Simulation summary

* YbCuBi (P63mc), (10-10) surface, 11.9 Å film: PBEsol DOS near E_F (about ±0.2 eV) 3.249 states/eV per atom
* Ba1 Ga1 In1 Pd1 (11-20) (R3m), 6.7 Å thick film: r2SCAN vacuum work function 3.02 eV
* Cr1 O6 Pb2 Re1 (Fm-3m): PBEsol (remark: doubtful) DOS near E_F (about ±0.4 eV) 0.263 states/eV per atom, spin polarisation of the electronic states near the Fermi level -63.58 %, highest spin moment of any atom 2.290 Bohr magnetons
* Ge1 S2 (P4_2/nmc), vanadium atom occupying a Ge lattice site, 1 out of 8: vdW-DF-cx substitution energy E_sub -1.11 eV
* Nb1 O1 (Pm-3m), Cl atom occupying an O lattice site, 1 out of 12: LDA DOS near E_F (about ±0.4 eV) 0.470 states/eV per atom
* In2 Se6 Zn3 (P3m1), neutral Cu in an interstitial position, 33-site supercell: HSE06+D3(BJ) (remark: doubtful) net spin magnetic moment per cell 0.500 Bohr magnetons, highest spin moment of any atom 0.031 Bohr magnetons
* B2 Mo1 Sc1 (Amm2), neutral Sc-on-Mo antisite, relative to the pure elements, supercell of 28 atoms: r2SCAN formation energy 0.57 eV
* Br1 I2 Na3 (010) (Immm), 9.4 Å thick film: r2SCAN surface energy per unit area 0.14 J/m²
* CsCaSbCl6 (P312), neutral O interstitial, 27-atom cell, from the pure elements: MS-B86bl (remark: doubtful: it includes the strain energy of another functional's geometry) formation energy 0.66 eV
* Al6N3P2As (Pm), Te substituting for As, 1 in 4: SevenNet-0 (machine-learned potential) substitution energy E_sub 0.63 eV
* Co2 Cu1 Ti2 (101) (P4/mbm), 10.5 Å thick film: vdW-DF-cx (remark: doubtful: it includes the strain energy of another functional's geometry) surface energy per unit area 2.61 J/m²
* enargite-type Cu3SbS4, Bi atom occupying a Sb lattice site, 1 out of 4: r2SCAN substitution energy E_sub 0.08 eV
* Bi1 Cs3 Se8 Y3 Zn3 (P1), two dopants in close proximity: LDA (remark: doubtful: it includes the strain energy of another functional's geometry) pair association energy (negative favors association) -1.117 eV
* Pt1 S1 Se3 Zr1, In atom occupying a Zr lattice site in a sheet, 1 out of 6: HSE06 (remark: doubtful: it includes the strain energy of another functional's geometry) substitution energy E_sub 4.04 eV
* Co3 Si4 Zr2 (Cmce): PET-OMat-S (machine-learned potential) volume 13.5 Å³/atom
* MgZr3N4 (I4/mmm): r2SCAN+D3(BJ) heat of formation -1.88 eV/atom
* C5 Hf2 Nb2 V1 (R-3m), neutral Hf vacancy, relative to the pure elements, supercell of 40 atoms: WC (remark: doubtful: it includes the strain energy of another functional's geometry) formation energy 8.05 eV
* PtTe2 (P63mc), sheet, 1 layer: PET-OMAD-S (machine-learned potential) (remark: doubtful: it includes the strain energy of another functional's geometry) heat of formation -0.26 eV/atom
* ordered Hf0.5Zr0.5SnS4 (C2/m), neutral S vacancy (next to 1 Hf, 1 Sn and 1 Zr), 24-site supercell: DD-RSH-CAM calculated maximum gap around the Fermi energy 0.494 eV, calculated gap between the highest occupied and lowest unoccupied levels 0.494 eV
* Ca1 Ge1 Ni1 (100) (P4/nmm), 12.4 Å thick film: r2SCAN vacuum work function 3.26 eV
* TaWN (P3m1): TM DOS near E_F (about ±0.2 eV) 0.602 states/eV per atom, average Fermi velocity 6.009 10⁵ m/s
* C4 Ta1 W2 Zr1 (P2_1/m): r2SCAN minimum atomic pair distance r_min 2.147 Å
* ScPdAg (Cmcm): r2SCAN DOS near E_F (about ±0.2 eV) 0.465 states/eV per atom
* ordered Mg0.25Hg0.25Zn0.5S (11-20) (R3m), 7.8 Å thick film: r2SCAN conduction band minimum below the vacuum level 3.78 eV